Computed values

1. O vacancy with 2 added F atoms near the amorphous Al₂O₃/amorphous InGaZnO₄ interface, 2.0 Å into the amorphous Al2O3 from interface 1: HSE06 (remark: one site in one model; not checked against measurements) binding energy (positive if bound) relative to 2 free F atoms (charge 0 before and after) 10.26 eV